DFT results

| formula | system | functional | remark | result |
|---|---|---|---|---|
| β-Si3N4(0001) with 6.0 NH2 and 6.0 NH per nm², after adding 2.7 HCl per nm² | one impact of a neutral 25 eV Ar atom, incident along the normal, on a line that passes 1.67 Å from Cl 1.9 Å above the top and 1.51 Å from H 0.5 Å above the top, slab at 0 K, depths below the host's highest atom, negative above it | r²SCAN molecular dynamics | one trajectory, not a mean | depth coordinate of the projectile at time 201.1 fs -2.65 Å |
| Si(111), with one H on each top Si atom | one impact of a neutral 25 eV Ar atom, incident along the normal, aimed at a point 0.1 Å from the highest Si atom, on a line that passes 0.10 Å from H 1.5 Å above the top and 0.10 Å from Si at the top, slab at 0 K, depths below the host's highest atom, negative above it | r²SCAN molecular dynamics | one trajectory, not a mean | depth coordinate of the projectile at time 35.1 fs -1.32 Å; depth coordinate of the projectile at time 46.7 fs -0.71 Å; depth coordinate of the projectile at time 112.8 fs 0.03 Å; depth coordinate of the projectile at time 195.2 fs -0.27 Å; depth coordinate of the projectile at time 273.1 fs -2.14 Å; depth coordinate of the projectile at time 308.8 fs -3.39 Å |